Calculated properties

[r2SCAN+rVV10] YAlF6 in Fm-3m: calculated bandgap energy = 8.03 eV
[HSEsol+SOC] PtAg2In in I-4m2: calculated bandgap energy = 0.00 eV